First-principles data

Calculations on CrMoPt$_{6}$ (#187) with r2SCAN (remark: doubtful: two programs disagree under PBEsol) yield a formation energy from the elements of -0.27 eV per atom.

Calculations on PtTe2O6F2 (P-3) with LDA (VWN) yield a theoretical E$_{gap}$ of 0.00 eV.

Calculations on NiTa$_{3}$ (#223) with LAK yield an average volume per atom of 17.0 Å3/atom.

With PBEsol, we obtain for GaIrNiPt (#129) a formation energy from the elements of -0.28 eV per atom.

Calculations on C$_{18}$H$_{8}$N$_{4}$O$_{2}$ (#12) (pressure: 0.5 GPa) with HSE06+D3 (remark: doubtful) yield a m$_{e}$* of 1.33 m₀.

With HSE12s, we obtain for a 2D form of Ge$_{2}$SeTe (uniaxial Δa/a$_{0}$ = +3%, with a the shortest lattice vector) (remark: doubtful) an electron affinity (EA) of 3.69 eV.

Calculations on Al$_{5}$Rh$_{2}$Ti (#10) with rMS-RPBEl yield a theoretical E$_{gap}$ of 0.00 eV.

With r2SCAN, we obtain for Na2CuTlF6 (Fm-3m) a density of 4.585 g cm⁻³, a mean distance to the closest neighbouring atom of 2.225 Å, a length of lattice vector a of 8.526 Å and a ⟨d$_{NN}$⟩ (Na site, 12-fold coordination) of 3.018 Å.

With r2SCAN, we obtain for Hg$_{2}$Mg$_{3}$Se$_{2}$Te$_{3}$ (#44) a lowest zone-center optical phonon frequency (negative if imaginary) of 17.46 cm^-1.

With r2SCAN+D3(BJ), we obtain for C$_{20}$H$_{8}$S$_{2}$ (#14) a maximum first-shell H–neighbour separation r$_{max}$ of 1.084 Å.

Calculations on OY$_{2}$ (#141) with OFR2 yield a density of states N(E) averaged over approximately E$_{F}$ ± 0.2 eV of 0.660 states/eV per atom.

Calculations on TaNbW2Co8 (P3m1) with HSE06 yield a theoretical E$_{gap}$ of 0.00 eV.

With r2SCAN, we obtain for CaF$_{5}$Ni (#71) (remark: doubtful) a m$_{e}$* of 2.11 m₀.

Calculations on AgPtZn$_{7}$ (#42) with r2SCAN yield a length of lattice vector a of 3.864 Å, a unit cell dimension b of 11.57 Å, a c-axis lattice parameter of 11.58 Å, a density of 9.757 g cm⁻³ and a mean distance to the closest neighbouring atom of 2.660 Å.

With optB86b-vdW, we obtain for C$_{7}$H$_{8}$S (#4) (pressure: 2 GPa) a theoretical smallest valence-to-conduction band gap at the same k-point of 3.327 eV.

Calculations on KRhF6 (R-3) (-2% biaxial strain in the (10-10) plane) with r2SCAN yield a maximum spin magnetic moment on a single atom of 1.256 μ_B, an E$_{strained}$ − E$_{unstrained}$ of 2.329 meV atom⁻¹ and a ⟨σ$_{∥}$⟩ (tension positive) of -0.986 GPa.

With PBEsol, we obtain for Fe2Co3Ge (P-3m1) a density of states N(E) averaged over approximately E$_{F}$ ± 0.4 eV of 0.966 states/eV per atom, a spin polarization P close to the Fermi level of -60.30 % and a maximum spin magnetic moment on a single atom of 2.760 μ_B.

Calculations on OsTa$_{3}$ (#223) with r2SCAN yield an isotropic Poisson ratio (VRH) of 0.306, a polycrystalline longitudinal sound velocity of 4.846 km s⁻¹, a polycrystalline shear wave velocity of 2.560 km s⁻¹ and a Debye temperature (elastic) of 331.3 K.

Calculations on Cd4SSe2Te (R3m) with PBEsol yield a formation energy from the elements of -0.51 eV per atom.

With MACE-MPA-0 (machine-learned potential), we obtain for Si2Ge3C (P3m1) an elastic stiffness c44 of 28.77 GPa, an isotropic Poisson ratio (VRH) of 0.339, a calculated Vickers hardness (empirical relation) of 4.856 GPa, a polycrystalline longitudinal sound velocity of 5.557 km s⁻¹, a polycrystalline shear wave velocity of 2.742 km s⁻¹ and a Debye temperature (elastic) of 346.5 K.

With optB86b-vdW, we obtain for Ru2CoAl2 (I4/mmm) a density of states N(E) averaged over approximately E$_{F}$ ± 0.2 eV of 0.841 states/eV per atom, a spin polarization P close to the Fermi level of -27.31 % and a maximum spin magnetic moment on a single atom of 1.859 μ_B.

With PBEsol, we obtain for SrAu2BiF8 (P-1) a formation energy from the elements of -1.94 eV per atom.

Calculations on TiNb2 (Cmcm) (-1% biaxial strain in the (100) plane) with SevenNet-l3i5 (machine-learned potential) yield an average volume per atom of 17.7 Å3/atom.

With PBE0, we obtain for CsGeS$_{3}$ (#2) (constrained to the CsSnS$_{3}$ lattice) a theoretical smallest valence-to-conduction band gap at the same k-point of 3.289 eV.

Calculations on Ca$_{2}$In$_{9}$La (#139) with PBEsol yield a formation energy from the elements of -0.41 eV per atom.

With r2SCAN, we obtain for Cl$_{6}$Hf$_{2}$Li (#162) a density of 4.926 g cm⁻³, a mean distance to the closest neighbouring atom of 2.522 Å, a length of lattice vector a of 5.995 Å, a c-axis lattice parameter of 6.244 Å and a ⟨d$_{NN}$⟩ (Li site, 6-fold coordination) of 2.518 Å.

With r2SCAN, we obtain for Cl$_{4}$Cs$_{2}$O$_{2}$U (#12) (+1.5% isotropic strain within the (001) plane) an ε$_{s}$ of 6.2.

With PBEsol, we obtain for AlCoFe$_{6}$ (#123) a formation energy from the elements of -0.10 eV per atom.

Calculations on Pt$_{2}$SnU (#194) (+1.6% isotropic strain within the (0001) plane) with LDA yield an average volume per atom of 20.8 Å3/atom.

Calculations on Al3PAs2 (P-3m1) with OFR2 yield an average volume per atom of 17.4 Å3/atom.

With r2SCAN, we obtain for AlIn$_{2}$MnSr (#123) (remark: not the ground state; doubtful) a density of states N(E) averaged over approximately E$_{F}$ ± 0.2 eV of 0.253 states/eV per atom.

Calculations on Nb$_{2}$O$_{5}$ (#2) with HSE06+D3 yield a maximum first-shell O–neighbour separation r$_{max}$ of 2.099 Å.